Compound, System, Method, Remark, Result
amorphous InGaZnO₄ generated with a cooling rate of 3 K/ps, "O atom (bonded to 1 In and 3 Zn; 3.05 Å from the defect) at an O vacancy (charge +2; the missing O was bonded to 2 In and 1 Ga; nearest metals In at 2.5 Å, In at 2.6 Å, Ga at 2.6 Å, Ga at 3.2 Å and Zn at 3.2 Å)", HSE06 on r²SCAN geometries, such values missed their lab check; a learned potential made the glass, NQCC C_Q for ¹⁷O 3.72 MHz
amorphous In-Ga-Zn oxide (In:Ga:Zn = 2:1:2), "O atom (bonded to 1 In, 1 Ga and 1 Zn at 1.88 to 2.09 Å), defect-free, quenched sample 2", DFT-r2SCAN, such values missed their lab check; a learned potential made the glass, NQCC C_Q for ¹⁷O 4.69 MHz; ηQ 0.55
amorphous In-Ga-Zn oxide (In:Ga:Zn = 3:1:2), "O atom (bonded to 1 In, 1 Ga and 1 Zn at 1.81 to 2.22 Å), defect-free, quenched sample 5", r²SCAN with semicore states, "such values missed their lab check; a learned potential made the glass; the sign means little, as η is near 1", NQCC C_Q for ¹⁷O -3.52 MHz
a-In–Ga–Zn–O with cation ratio In:Ga:Zn = 3:1:1, "O atom (bonded to 4 In at 2.20 to 2.26 Å), defect-free, quenched sample 1", HSE06 on r²SCAN geometries, such values missed their lab check; a learned potential made the glass, NQCC C_Q for ¹⁷O 2.66 MHz
amorphous In-Ga-Zn oxide (In:Ga:Zn = 1:2:1), "O atom (bonded to 2 In and 1 Ga; 3.92 Å from the defect) at interstitial H (charge +1; as a hydroxyl; nearest metals Ga at 2.4 Å, Zn at 2.7 Å, In at 2.7 Å, Ga at 2.8 Å and In at 3.0 Å)", HSE06 on r²SCAN geometries, such values missed their lab check; a learned potential made the glass, NQCC C_Q for ¹⁷O 5.46 MHz
In-Zn-O in the amorphous phase (In:Zn at. ratio 1:1), "O atom (bonded to 4 In at 2.10 to 2.22 Å), defect-free, quenched sample 1", DFT-r2SCAN, such values missed their lab check; a learned potential made the glass, NQCC C_Q for ¹⁷O -1.66 MHz; ηQ 0.86
a-In–Ga–Zn–O with cation ratio In:Ga:Zn = 10:1:1, "O atom (bonded to 3 In and 1 Zn; 3.32 Å from the defect) at interstitial H (charge -1; as a hydroxyl; nearest metals Ga at 2.4 Å, In at 2.8 Å, In at 3.0 Å, In at 3.1 Å and In at 3.1 Å)", HSE06 on r²SCAN geometries, "such values missed their lab check; a learned potential made the glass; metals trap two of the electrons, and in HSE06 such forms are almost never as stable as charge +1; includes a lasting rearrangement of the glass", NQCC C_Q for ¹⁷O 2.45 MHz
a-In–Ga–Zn–O with cation ratio In:Ga:Zn = 2:3:1, "O atom (bonded to 1 In, 1 Ga and 2 Zn at 1.88 to 2.33 Å), defect-free, quenched sample 2", LAK on r²SCAN geometries, such values missed their lab check; a learned potential made the glass, NQCC C_Q for ¹⁷O 2.30 MHz
In-Zn-O in the amorphous phase (In:Zn at. ratio 1:2), "O atom (bonded to 1 In and 3 Zn; 3.53 Å from the defect) at interstitial H (charge +1; as a hydroxyl; nearest metals Zn at 2.5 Å, Zn at 2.5 Å, In at 2.7 Å, In at 2.9 Å and Zn at 3.1 Å)", LAK on r²SCAN geometries, such values missed their lab check; a learned potential made the glass; includes a lasting rearrangement of the glass, NQCC C_Q for ¹⁷O -3.12 MHz
amorphous Ga2O3, "O atom (bonded to 3 Ga at 1.85 to 1.96 Å) (the lower in coupling of 2 such), defect-free, quenched sample 2", HSE06 on r²SCAN geometries, "such values missed their lab check; a learned potential made the glass; the sign means little, as η is near 1", NQCC C_Q for ¹⁷O 3.76 MHz
a-In–Ga–Zn–O with cation ratio In:Ga:Zn = 4:2:3, "O atom (bonded to 2 In, 1 Ga and 1 Zn; 3.75 Å from the defect) at interstitial H (charge +1; as a hydroxyl; nearest metals Zn at 2.3 Å, Zn at 2.4 Å, Zn at 2.4 Å, In at 2.5 Å and Ga at 3.0 Å)", HSE06 on r²SCAN geometries, "such values missed their lab check; a learned potential made the glass; the sign means little, as η is near 1", NQCC C_Q for ¹⁷O 2.89 MHz
a-In–Ga–Zn–O with cation ratio In:Ga:Zn = 1:1:2, "O atom (bonded to 2 In and 2 Zn at 1.96 to 2.29 Å), defect-free, quenched sample 5", r²SCAN with semicore states, such values missed their lab check; a learned potential made the glass, NQCC C_Q for ¹⁷O 1.34 MHz
a-In–Ga–Zn–O with cation ratio In:Ga:Zn = 1:3:2, "O atom (neighbours Ga at 1.82 Å (which has 4 O), Ga at 1.83 Å (4 O), Zn at 2.06 Å (4 O); 3.9 Å from the defect) at an O vacancy (charge 0; the missing O was bonded to 1 In, 1 Ga and 1 Zn; nearest metals Zn at 1.7 Å, In at 2.0 Å, Ga at 2.6 Å, Zn at 3.2 Å and Ga at 3.6 Å)", HSE06 on r²SCAN geometries, such values missed their lab check; a learned potential made the glass, NQCC C_Q for ¹⁷O 4.61 MHz; ηQ 0.73
a-In–Ga–Zn–O with cation ratio In:Ga:Zn = 4:1:1, "O atom (bonded to 4 In; to 3 In without the defect; 2.76 Å from the defect) at interstitial H (charge +1; as a hydroxyl; nearest metals Zn at 2.2 Å, Zn at 2.3 Å, In at 2.7 Å, In at 2.7 Å and In at 2.8 Å)", DFT-r2SCAN, such values missed their lab check; a learned potential made the glass; includes a lasting rearrangement of the glass, NQCC C_Q for ¹⁷O 3.92 MHz; ηQ 0.33
a-In–Ga–Zn–O with cation ratio In:Ga:Zn = 1:1:4, "O atom (bonded to 4 Zn; to 3 Zn without the defect; 3.21 Å from the defect) at interstitial H (charge -1; as a hydroxyl; nearest metals In at 2.5 Å, Zn at 2.7 Å, Zn at 2.7 Å, Zn at 2.7 Å and Zn at 2.7 Å)", LAK on r²SCAN geometries, "such values missed their lab check; a learned potential made the glass; metals trap two of the electrons, and in HSE06 such forms are almost never as stable as charge +1; includes a lasting rearrangement of the glass", NQCC C_Q for ¹⁷O 2.29 MHz
a-In–Ga–Zn–O with cation ratio In:Ga:Zn = 1:3:6, "O atom (bonded to 1 In and 3 Zn; 2.87 Å from the defect) at an O vacancy (charge 0; the missing O was bonded to 1 In and 2 Zn; nearest metals Zn at 1.6 Å, Zn at 1.7 Å, In at 1.9 Å, Zn at 3.0 Å and Zn at 3.0 Å)", HSE06 on r²SCAN geometries, such values missed their lab check; a learned potential made the glass, NQCC C_Q for ¹⁷O -3.08 MHz
amorphous In2O3, "O atom (bonded to 4 In at 2.12 to 2.52 Å), defect-free, quenched sample 4", DFT-r2SCAN, such values missed their lab check; a learned potential made the glass, NQCC C_Q for ¹⁷O -3.59 MHz; ηQ 0.60
a-In–Ga–Zn–O with cation ratio In:Ga:Zn = 2:2:1, "O atom (bonded to 3 In and 1 Zn; 2.42 Å from the defect) at interstitial H (charge +1; as a hydroxyl; nearest metals Zn at 2.4 Å, Zn at 2.6 Å, In at 2.7 Å, In at 2.7 Å and In at 2.8 Å)", LAK on r²SCAN geometries, such values missed their lab check; a learned potential made the glass, NQCC C_Q for ¹⁷O 2.40 MHz